Calculations on dissolved Cd in niobium nitride (NbN) in P-6m2, No. 187 (rich limits set by the pure elements or spontaneous vacancies, ignoring other compounds) with r²SCAN (remark: this method missed its lab check; a structure wasn't relaxed in its final electronic state; this route is in doubt) yield an equilibrium activation energy Q for diffusion via N vacancies in the Nb-rich limit, measured from its lowest-energy site of 9.25 eV and an equilibrium activation energy for diffusion by the N vacancy mechanism, relative to its most stable site (N-rich limit) of 17.22 eV. Calculations on dissolved Cd in tantalum nitride (TaN) in P-6m2, No. 187 (rich limits set by the pure elements or spontaneous vacancies, ignoring other compounds) with RPBE on r²SCAN geometries (remark: the same calculation in r2SCAN missed its lab check; a structure wasn't relaxed in its final electronic state; may not be converged with the cell's size; this route is in doubt) yield an equilibrium activation energy Q for diffusion via N vacancies in the Ta-rich limit, measured from its lowest-energy site of 10.51 eV and an equilibrium activation energy for diffusion by the N vacancy mechanism, relative to its most stable site (N-rich limit) of 16.18 eV.